Computed values

crystal	space group	functional	mean atomic volume [Å^3/atom]
VMgNa3O5	C2/m, No. 12	r2SCAN meta-GGA	10.5